Computed values

With r2SCAN meta-GGA, we obtain for tetragonal iron hemiboride [I4/mcm, no. 140] an a-axis length of 5.092 Å, a unit-cell parameter c of 4.235 Å, a ρ_calc of 7.410 g/cc, an average nearest-neighbor distance of 2.154 Å and an average distance from Fe to its 15 nearest neighbors of 2.504 Å. Measurements on it find a = 5.109, c = 4.25 Å (CuAl2 type) and a density of 7.3 g/cm³ (tetragonal).
With TM, we obtain for Hf at the Y position (HfY) in yttrium bismuth oxide (Y2BiO2) [I4/mmm, no. 139] (25% Hf-doped) (remark: doubtful: the average over energy may be far from the value at the Fermi level itself, and can even change the other way) an electronic density of states near the Fermi level (within about 0.4 eV) of 0.214 states/eV per atom.
Calculations on a neutral Sr vacancy (next to 3 Ag and 2 Pd) in Sr7Pd2Ag2 [Imm2] (33-atom cell) with WC (remark: doubtful: a label or description may not fit the structure that was computed) yield an electronic density of states near the Fermi level (within about 0.4 eV) of 0.536 states/eV per atom.
With DFT-LDA, we obtain for a neutral As vacancy (site 3 of 5) in InGa2B2As5 [Cm] (30-atom cell, from the pure elements) (remark: doubtful: it includes the strain energy of another functional's geometry) an E_form of 3.12 eV.